Within r2SCAN+rVV10, the reaction Nb-O + NH3 → Nb-NH2 + H-O of one molecule with one Nb-O bond in Nb₂O₅ glass (for one 1.86 Å bond taken because it yields a low product, in the glass alone before the molecule comes, the attacked Nb being bonded to 5 O and the leaving O to 2 Nb at an angle of 110° to that bond) (remark: a learned potential made the glass) is found to have a net charge on the attacked Nb by Bader partitioning of 2.80 e and an AIM charge on the departing oxygen atom of -1.09 e.